Computed values

Q: What does GGA-PBEsol give for the magnesium cadmium zinc selenide MgCd4Zn3Se8 (P3m1)?
A: The E_form is -0.66 eV/atom.

Q: What does r²SCAN give for the chromium aluminum nitride Cr4AlN3 (P63/mmc)?
A: The E_form is -0.56 eV/atom.

Q: What does GGA-PBEsol give for ordered Ba0.75Ca0.25S (P4/mmm)?
A: The E_form is -2.10 eV/atom.

Task: estimate the GGA-PBEsol result for intermetallic PdCu4Sn (F-43m).
Answer: E_form -0.09 eV/atom

Q: What does GGA-PBEsol give for ZnCu2SiTe4 (Aem2)?
A: The E_form is -0.09 eV/atom.

Task: estimate the HSE result for PbTe2 (I4/mcm).
Answer: E_form -0.27 eV/atom

Task: estimate the HSE result for intermetallic NiMo5 (Cmmm).
Answer: E_form 0.26 eV/atom

Task: estimate the HSE result for intermetallic Nb4W2CoAl (R-3m) (remark: doubtful: it includes the strain energy of another functional's geometry).
Answer: E_form -0.12 eV/atom

Q: What does r2SCAN+rVV10 give for Sr2ZrSnO6 (P21/c) (remark: doubtful: it includes the strain energy of another functional's geometry)?
A: The E_form is -3.18 eV/atom.

Q: What does r²SCAN give for the barium palladium arsenide Ba2Pd3As3 (Immm)?
A: The E_form is -0.95 eV/atom.

Q: What does MACE-MPA-0 (machine-learned potential) give for intermetallic Co2NiPtAl4 (Pmm2)?
A: The E_form is -0.68 eV/atom.

Q: What does rev-vdW-DF2 give for CO2 (P42/mnm) (started as P42/mnm)?
A: The E_form is -1.38 eV/atom.

Q: What does r²SCAN give for intermetallic Co2NiCuAl4 (Amm2)?
A: The E_form is -0.47 eV/atom.

Q: What does r²SCAN give for LaMnSiN (P4/nmm) (remark: doubtful)?
A: The E_form is -1.01 eV/atom.

Task: estimate the TPSS result for intermetallic Ti3RuRh2 (P4/mmm) (remark: doubtful: it includes the strain energy of another functional's geometry).
Answer: E_form -0.73 eV/atom

Task: estimate the RPA@r2SCAN result for RhSBr (P3m1).
Answer: E_form -0.57 eV/atom

Task: estimate the PET-MAD-S 1.6+D3(BJ) (machine-learned potential) result for BiSb3As4Se4 (Cm).
Answer: E_form -0.08 eV/atom

Q: What does r²SCAN give for ordered TiIn0.8Al0.2 (P4/mmm)?
A: The E_form is -0.30 eV/atom.

Task: estimate the GGA-PBEsol result for intermetallic Ba2In (P-62m).
Answer: E_form -0.31 eV/atom

Q: What does GGA-PBEsol give for SrCaNi8Sn4 (I422)?
A: The E_form is -0.37 eV/atom.

Q: What does TPSS give for intermetallic Mg5Pd4Pt (P4/mmm) (remark: doubtful: it includes the strain energy of another functional's geometry)?
A: The E_form is -0.71 eV/atom.

Task: estimate the r²SCAN result for RbCoF3 (rubidium cobalt trifluoride) (P4/mmm).
Answer: E_form -2.54 eV/atom

Task: estimate the HSE result for the hafnium arsenide Hf5As4 (I4/m) (remark: doubtful: it includes the strain energy of another functional's geometry).
Answer: E_form -0.89 eV/atom

Task: estimate the r²SCAN result for ordered MgS0.5Te0.5 (R3m).
Answer: E_form -1.29 eV/atom